Simulation summary

At the DFT-r2SCAN level, a Zn atom (bonded to 5 O; to 4 O without the defect; 2.34 Å from the defect) at interstitial H (charge +1; as a hydroxyl; nearest metals Zn at 2.3 Å, Zn at 2.5 Å, In at 2.7 Å, In at 2.7 Å and In at 2.7 Å) in In-Zn-O in the amorphous phase (In:Zn at. ratio 1:2) (remark: not checked against measurements; a learned potential made the glass; without the cell's charged background, about 0.2 eV higher per unit of positive charge; with the core hole its sign may differ) shows a Zn 1s XPS binding energy shift (initial-state approximation) referenced to the mean of all Zn sites in the defect-free film of -0.01 eV and an initial-state Zn 1s core-level shift (CLS) from the same atom's binding energy in the pristine structure of 0.28 eV.
At the DFT-r2SCAN level, a Zn atom (bonded to 4 O; 3.55 Å from the defect) at interstitial H (charge -1; as H on metal; nearest metals Zn at 1.6 Å, Zn at 2.4 Å, In at 2.7 Å, In at 3.3 Å and In at 3.4 Å) in In-Zn-O in the amorphous phase (In:Zn at. ratio 2:1) (remark: not checked against measurements; a learned potential made the glass; usually not the lowest form at this charge; without the cell's charged background, about 0.2 eV higher per unit of positive charge; with the core hole its sign may differ) shows a Zn 1s XPS binding energy shift (initial-state approximation) referenced to the mean of all Zn sites in the defect-free film of -0.06 eV and an initial-state Zn 1s core-level shift (CLS) from the same atom's binding energy in the pristine structure of -0.08 eV.
According to DFT-r2SCAN, a Zn atom (bonded to 4 O; 2.75 Å from the defect) (the lower in shift of 2 such) at interstitial H (charge +1; as a hydroxyl; nearest metals In at 2.5 Å, Zn at 2.6 Å, In at 2.6 Å, Zn at 2.7 Å and Zn at 2.8 Å) in amorphous 2:1:3 indium-gallium-zinc oxide (remark: not checked against measurements; a learned potential made the glass; without the cell's charged background, about 0.2 eV higher per unit of positive charge; with the core hole its sign may differ) has a Zn 1s XPS binding energy shift (initial-state approximation) referenced to the mean of all Zn sites in the defect-free film of -0.30 eV and an initial-state Zn 1s core-level shift (CLS) from the same atom's binding energy in the pristine structure of 0.12 eV.
According to DFT-r2SCAN, a Zn atom (bonded to 4 O; 3.82 Å from the defect) at an O vacancy (charge 0; the missing O was bonded to 4 Zn; nearest metals Zn at 1.7 Å, Zn at 1.8 Å, Zn at 2.0 Å, Zn at 3.1 Å and Zn at 3.3 Å) in Ga-Zn-O in the amorphous phase (Ga:Zn at. ratio 1:2) (remark: not checked against measurements; a learned potential made the glass; with the core hole its sign may differ) has a Zn 1s XPS binding energy shift (initial-state approximation) referenced to the mean of all Zn sites in the defect-free film of -0.12 eV and an initial-state Zn 1s core-level shift (CLS) from the same atom's binding energy in the pristine structure of 0.07 eV.
At the DFT-r2SCAN level, a Zn atom (with a share of the trapped electrons; neighbours O at 1.92 and 1.94 Å; nearest metal Zn at 2.39 Å; 1.74 Å from the defect) at an O vacancy with one H 3.9 Å away (charge -1; as H on metal; the missing O was bonded to 1 In and 3 Zn; the metals nearest to the vacant site are Zn at 1.5 Å, Zn at 1.7 Å, Zn at 1.8 Å, Zn at 2.6 Å and Zn at 2.9 Å) in In-Zn-O in the amorphous phase (In:Zn at. ratio 1:3) (remark: not checked against measurements; a learned potential made the glass; metals trap two of the electrons, and in HSE06 such forms are almost never as stable as charge +1; without the cell's charged background, about 0.2 eV higher per unit of positive charge; with the core hole its sign may differ) shows a Zn 1s XPS binding energy shift (initial-state approximation) referenced to the mean of all Zn sites in the defect-free film of 1.28 eV and an initial-state Zn 1s core-level shift (CLS) from the same atom's binding energy in the pristine structure of 1.35 eV.